First-principles data

With rev-vdW-DF2, we obtain for the band of the N-H stretch of hydrogen-bonded NH bonded to two Si (one mode per cell) at the reacting site before the step N-H* + Hf(NMe2)4 → N-Hf(NMe2)3* + HNMe2 on amorphous Si3N4 with 4.3 NH2 and 4.3 NH per nm² (1.2 nm² cell) (remark: one small patch, and a learned potential made the glass) an avg. bond length (stretching bonds) of 1.027 Å. With PBEsol, we obtain for the band of the O-H stretch of hydrogen-bonded OH bonded to Si (the lower in wavenumber of 2 such; one mode per cell) at the reacting site after the step Hf-O-H* + ZnEt2 → Hf-O-ZnEt* + C2H6 (earlier: HfCl4 binds at O-H and loses Cl as HCl, then H2O replaces the grafted group's Cl with OH, releasing HCl (three times)) on α-cristobalite SiO2(101) with 4.9 single silanols per nm² (1.6 nm² cell) (remark: another conformer than in r2SCAN+rVV10; the product may have lower forms) an avg. bond length (stretching bonds) of 1.021 Å. Calculations on the band of the Hf-O stretch of O bonded to Hf and Mo (mixed with the antisymmetric Hf-O stretch of OH bonded to two Hf; one mode per cell) at the reacting site after the step O-H* + MoO2Cl2 → O-MoO2Cl* + HCl on hydroxylated monoclinic HfO₂(001) slab carrying 7.6 bridging OH groups per square nanometer (1.1 nm² cell) with rev-vdW-DF2 (remark: the product may have lower forms) yield an avg. bond length (stretching bonds) of 2.294 Å. With r2SCAN+rVV10, we obtain for the band of the C-C stretch of CH bonded to two C and Ru (mixed with the bend of CH bonded to two C and Ru; C-C stretch of CH2 bonded to two C; the higher in wavenumber of 2 such; one mode per cell) at the reacting site after the step O-H* + Ru(EtCp)2 → O-Ru(EtCp)* + EtCpH on hydroxylated α-Al2O3(0001), with 15.3 bridging OH per nm² (1.4 nm² cell) (remark: the product may have lower forms) an avg. bond length (stretching bonds) of 1.439 Å, an axial component of the bond's Cartesian interatomic force constant of 26.4 eV/Å² and a participation of the named motion in the band of 37 %. With PBEsol, we obtain for the band of the antisymmetric Mo-F stretch of F bonded to Mo and Ru (the higher in wavenumber of 2 such; one mode per cell) at the reacting site after the step MoF6 → MoF5* + F* on bare ruthenium (0001) substrate (1.0 nm² cell) (remark: the product may have lower forms) an avg. bond length (stretching bonds) of 1.996 Å. With PBEsol, we obtain for the band of the symmetric Mo-S stretch of SH bonded to three Mo (one mode per cell) at the reacting site after the step H2S → SH* + H* (H2S dissociates at a bond to H) on Mo(110) with a (2×1) half-layer of O in threefold hollows (1.1 nm² cell) (remark: the product may have lower forms) an avg. bond length (stretching bonds) of 2.476 Å. Calculations on the band of the C-H stretch of CH3 bonded to N (the highest in wavenumber of 3 such; 2 modes per cell) at the reacting site after the step SiMe3(NMe2) → SiMe3* + NMe2* on adsorbate-free MgO(100) (1.4 nm² cell) with rev-vdW-DF2 (remark: the product may have lower forms) yield an avg. bond length (stretching bonds) of 1.104 Å. Calculations on the band of the O-H stretch of hydrogen-bonded OH bonded to Si (the highest in wavenumber of 3 such; 3 modes per cell) at the reacting site after the step O-H* + HfCl4 → O-HfCl3* + HCl on 4H-SiC(0001), with one OH on each top Si atom (1.0 nm² cell) with rev-vdW-DF2 (remark: an idealized termination; the product may have lower forms) yield an avg. bond length (stretching bonds) of 0.982 Å. Calculations on the band of the Ir-C stretch of CH2 bonded to C and Ir (mixed with the skeletal bend at CH bonded to two C, Ir and Pt; skeletal bend at C bonded to three C and Pt; one mode per cell) at the reacting site after the step Pt(MeCp)Me3 → C9H15Pt* + H* (Pt(MeCp)Me3 dissociates at a C-H bond of the ring's methyl) on bare iridium (111) substrate (1.0 nm² cell) with r2SCAN+rVV10 (remark: the product may have lower forms) yield an avg. bond length (stretching bonds) of 2.130 Å, an axial component of the bond's Cartesian interatomic force constant of 7.2 eV/Å² and a participation of the named motion in the band of 35 %.